Computed values

1. β-Si$_{3}$N$_{4}$(0001) slab terminated by 6.0 NH$_{2}$ and 6.0 NH per square nanometer of surface, N atom (in AlClH2N; bonded to 2 H and Al; accepting an H bond from N, donating an H bond to N) of the adsorbed product of the step N-AlMeCl* + NH3 → N-AlCl(NH2)* + CH4 (earlier: AlMe2Cl monomer binds at N-H and loses Me as CH4), adsorption density 0.67 nm⁻²: r2SCAN on r2SCAN+rVV10 geometries (remark: the product may have lower forms) Bader effective charge of nitrogen in the ground state -1.59 e, QTAIM charge of N in the presence of the core hole, including the hole's charge -1.39 e, Bader electron gain ΔN of the adsorbate in response to core ionization (overestimates the transferred charge) 0.21